DFT (PBEsol) gives In₄GaP₂Sb₃ in R3m a heat of formation of -0.1 eV/atom.

HSE06 hybrid DFT predicts that RhNiCd₂ in P4/mmm has a calculated bandgap energy of 0.0 eV.